hybrid DFT (HSE06) predicts that Ag$_{2}$CaBaAs$_{2}$ [P$\bar{3}$m1, trigonal] has a calculated minimum direct energy gap of 0.58 eV and a bandgap calculated with spin–orbit coupling (SOC) of 0.53 eV.
r²SCAN+U shifted to the HSE06 gap predicts that WBaF$_{6}$ [C2/m, monoclinic] has a refractive index for 589 nm light polarised at an angle of 35° to the a-axis of 1.61, a n$_{b}$(589 nm) of 1.63 and a principal refractive index at 589 nm (axis inclined 46° to c) of 1.66.
DFT (r2SCAN) predicts that Ba2MgNiIn6 [R-3m] has a ratio of absorption cross-section to particle volume for a small sphere suspended in water at wavelengths of 400 to 700 nm of 15 μm²/μm³ and a ratio of absorption cross-section to particle volume for a small sphere suspended in water at wavelengths of 700 to 1350 nm of 4.0 μm²/μm³.
DFT (r2SCAN) predicts that SmRh2Si2 [I4/mmm] has an interband imaginary permittivity ε″ at 0.5 eV of 45, an interband imaginary permittivity ε″ at 0.75 eV of 40, an interband imaginary permittivity ε″ at 1 eV of 34, an interband imaginary permittivity ε″ at 1.25 eV of 24, an interband imaginary permittivity ε″ at 1.5 eV of 22 and an interband imaginary permittivity ε″ at 2 eV of 16.
r²SCAN+rVV10 predicts that C$_{10}$H$_{16}$I$_{2}$N$_{4}$S$_{2}$Zn [P$\bar{1}$, triclinic] has a hull distance of 206 meV per atom, a crystal binding energy relative to isolated atoms of 4.26 eV atom⁻¹, a mass per unit volume of 2.24 g/cm³ and a formation energy E$_{f}$ calculated with spin–orbit coupling (SOC) of -0.138 eV atom⁻¹.
r²SCAN+rVV10 predicts that Ba(OH)I·4H$_{2}$O [P$\bar{1}$, triclinic] has an elastic constant C$_{11}$ of 47.7 GPa, an elastic constant C$_{12}$ of 19.4 GPa, an elastic constant C$_{13}$ of 25.2 GPa, an elastic constant C$_{22}$ of 37.5 GPa, an elastic constant C$_{23}$ of 20.5 GPa and an elastic constant C$_{33}$ of 43.7 GPa.
r²SCAN shifted to the HSE06 gap gives KReF6 [R-3m] a refractive index extrapolated to infinite wavelength of 1.57, a high-frequency dielectric constant ε$_{∞}$ of 2.46, a refractive index at 589 nm of 1.49, a long-wavelength Δn of 0.032, a refractive-index anisotropy at 589 nm of 0.223 and a direct absorption onset at α = 1 μm⁻¹ of 1.96 eV.
DFT (r2SCAN) predicts that HfK$_{2}$Ge$_{2}$O$_{7}$ [C2/c, monoclinic] has an electron effective mass along [100] of 0.41 m_0, an effective electron mass in the b direction of 0.43 m_0 and an electron effective mass perpendicular to the ab plane of 0.55 m_0.